DFT results

According to PBE0-D3(BJ)//ωB97X-D3(BJ), the gas-phase dissociative ionization e⁻ + RuCp(SiH3)(CO) → RuCp(CO) + SiH3⁺ + 2 e⁻ (remark: not checked against measurements) has a thermochemical threshold energy at 0 K of 11.62 eV.
At the CCSD(T)//ωB97X-D3(BJ) level, dissociative electron attachment to gas-phase Ir(NO) giving Ir⁻ + NO (remark: not checked against measurements; some of this molecule's thresholds have a large triples correction; includes a large, rough spin-orbit shift) shows a thermochemical threshold energy at 0 K of 1.26 eV.
According to r²SCAN-D4//ωB97X-D3(BJ), the gas-phase dissociative ionization e⁻ + MoMeCl5 → MoCl5⁺ + CH3 + 2 e⁻ (remark: not checked against measurements) has a thermochemical threshold energy at 0 K of 9.32 eV.
According to CCSD(T)//ωB97X-D3(BJ), the gas-phase dissociative electron attachment e⁻ + RuI(CO)3 → Ru(CO)3⁻ + I (remark: not checked against measurements) has a thermochemical threshold energy at 0 K of 0.62 eV.